RbAu3PBr in P3m1, no. 156 by AM05 (remark: doubtful: the gap is so narrow that the bands may be crossed or inverted) => calculated energy gap 0.12 eV
WSTe, ultrathin sheet, two layers, parallel, S over W by PBE+D3(BJ) => calculated energy gap 0.20 eV
HgZnSiSe2S2 in C2, no. 5, 1 + 1 superlattice by HSE06@PBE (remark: doubtful: the step to a band edge, which was taken from another method's bands, may not hold here) => calculated energy gap 2.02 eV
RuPtNi2Si2Ge2 in Pm, no. 6, 1 + 1 superlattice by revPBE (remark: doubtful: it relaxed to a cell whose proportions differ from the given one's by over 8%) => calculated energy gap 0.00 eV